* La₄IrRh₃Au₂ in Cm, +2.25% uniaxial strain along [100], other dimensions held: vdW-DF-cx theoretical band-gap energy 0.00 eV
* ordered GaSb₀.₅P₀.₅ in Pmc2₁: HSE06 theoretical band-gap energy 0.85 eV
* stannite Cu₂HgSnSe₄, -1% biaxial strain in the (001) plane: HSE06 theoretical band-gap energy 0.33 eV [experimental value: unstrained Cu2HgSnSe4 (stannite, I-42m): band gap = 0.17 eV (300 K, direct)]
* Cs₂NaLi₂Br₅ in P1: r2SCAN theoretical band-gap energy 4.94 eV
* Cu3CS4 in I-42m, -1% uniaxial strain along [001]: HSE06 theoretical band-gap energy 0.00 eV
* HgSnSeTe in P6₃mc, at 1.5 GPa: HSE06 theoretical band-gap energy 0.35 eV
* ε1-Cu₃Ge, +1% uniaxial strain along [100]: SOGGA11 theoretical band-gap energy 0.00 eV
* HfCo₄Al₅ in P4/mmm: r2SCAN theoretical band-gap energy 0.00 eV